Calculated properties

The band of the O-H stretch of weakly hydrogen-bonded OH bonded to Si (one mode per cell) at the reacting site before the step O-SiH2I* + H2O → O-SiH2(OH)* + HI (earlier: SiH2I2 binds at O-H and loses I as HI) on (101)-oriented alpha-cristobalite SiO2 with 4.9 Q3 Si-OH surface sites per nm² (cell covering 1.6 square nanometres) was studied in r2SCAN+rVV10 (remark: not checked against measurements), where its IR intensity per cell from the dynamic dipole normal to the surface equals 130 km/mol.
Within DFT (PBEsol), the band of the bend of SiH bonded to Ge and two Si (2 modes per cell) at the reacting site after the step Si2H6(g) → Si2H5* + H* (at the two atoms of one dimer (bare Si and bare Ge)) on clean, 2×1-reconstructed (001) face of silicon (cell covering 2.4 square nanometres) (remark: not checked against measurements; the product may have lower forms) is found to have an IR intensity per cell from the dynamic dipole normal to the surface of 0.2 km/mol.
Within rev-vdW-DF2, the band of the scissor of NH2 bonded to Si (4 modes per cell) at the reacting site before the step N-H* + SiMe3(NMe2) → N-SiMe3* + HNMe2 on amorphous Si3N4 surface carrying 4.3 × 10¹⁴ NH2/cm² and 4.3 × 10¹⁴ NH/cm² (cell covering 1.2 square nanometres) (remark: not checked against measurements; one small patch, and a learned potential made the glass) is found to have an IR intensity per cell from the dynamic dipole normal to the surface of 88 km/mol.